DFT results

With AM05, we obtain for Ta3Ni intermetallic (Pm-3n) (with the lattice vectors of Ta3Pd) a magnetic moment of 0.00 μB per atom.